First-principles data

Crystal  System  Functional  Remark  Total in-plane IR intensity per cell (both components added) [km/mol]
α-cristobalite SiO2(101) slab bearing 4.9 single silanols (≡Si-OH) per square nanometer of surface  band of the Si-O stretch of O bonded to Mg and Si (one mode per cell) at the reacting site after the step O-SiMe3* + MgCp2 → O-Mg(C5H5)* + Si(C5H5)Me3 (earlier: SiMe3(NMe2) binds at O-H and loses NMe2 as HNMe2), supercell cross-section 1.6 nm²  DFT-PBEsol  not checked against measurements; the product may have lower forms; rough, from few k-points  110